When monoclinic Zn2Ti2O5 (space group No. 8) is calculated with r2SCAN+U, the formation energy is -2.5 eV per atom.